Computed values

r²SCAN+U and HSE06 gives cubic perovskite KUO3 a highest infrared-active longitudinal optical mode frequency of 743 cm^-1.
r2SCAN predicts that tetragonal Hf3Pd4Sb4 (hafnium palladium antimonide) (I-42m) has a highest infrared-active longitudinal optical mode frequency of 205 cm^-1.
r2SCAN predicts that kotoite-type Mg3(BO3)2 has a highest infrared-active longitudinal optical mode frequency of 1421 cm^-1.
r2SCAN gives monoclinic Bi2(SeO4)(TeO3)2 (C2/c) a highest infrared-active longitudinal optical mode frequency of 895 cm^-1.
r²SCAN+U predicts that spinel MgCo2O4 has a highest infrared-active longitudinal optical mode frequency of 748 cm^-1.
r2SCAN predicts that orthorhombic Ca3(BH4)3(BO3) (Cmc2_1) has a highest infrared-active longitudinal optical mode frequency of 2496 cm^-1.
r2SCAN predicts that rhombohedral CaAl2Sb2O7 (R32) has a highest infrared-active longitudinal optical mode frequency of 992 cm^-1.
r2SCAN gives monoclinic KNd2NbO6 (potassium neodymium niobium oxide) (C2/m) a highest infrared-active longitudinal optical mode frequency of 843 cm^-1.
r²SCAN and HSE06 gives LiPdGaF6 (P-31c) a highest infrared-active longitudinal optical mode frequency of 594 cm^-1.
r²SCAN and r²SCAN+rVV10 predicts that triclinic C4H7N8NaO3 (P-1) has a highest infrared-active longitudinal optical mode frequency of 3771 cm^-1.
r2SCAN gives rhombohedral Zn3ScGaO6 (zinc scandium gallium oxide) (R3m) a highest infrared-active longitudinal optical mode frequency of 676 cm^-1.
r²SCAN+U and HSE06 gives MnCrSbF6 (C2/c) a highest infrared-active longitudinal optical mode frequency of 551 cm^-1.
r²SCAN and r²SCAN+rVV10 predicts that rhombohedral CuSbS3 (R-3) has a highest infrared-active longitudinal optical mode frequency of 337 cm^-1.
r2SCAN gives cubic RhF3 (rhodium fluoride) (Fd-3m) a highest infrared-active longitudinal optical mode frequency of 616 cm^-1.
r²SCAN+rVV10 and PBEsol+U gives monoclinic AgCrP2S6 (P2/c) a highest infrared-active longitudinal optical mode frequency of 658 cm^-1.
r²SCAN+U and HSE06 predicts that LiMoP2O7 (P21) has a highest infrared-active longitudinal optical mode frequency of 1249 cm^-1.